Task: estimate the PBEsol result for Ge2HfN4 (space group Pm) (+4.5% biaxial strain in the (010) plane).
Answer: lattice constant a 8.471 angstrom, b 3.133 angstrom, unit cell dimension c 8.679 angstrom, calculated density 6.096 g cm⁻³, avg. NN distance r_NN 1.915 angstrom and shortest bond length from N to its first coordination sphere 1.884 angstrom